{"formula": "Zr4InN2", "sg": "Cmcm", "xc": "r2SCAN", "stiffness matrix element C11 [GPa]": 269, "stiffness matrix element C12 [GPa]": 116, "stiffness matrix element C13 [GPa]": 110, "stiffness matrix element C22 [GPa]": 250, "stiffness matrix element C23 [GPa]": 119, "stiffness matrix element C33 [GPa]": 262}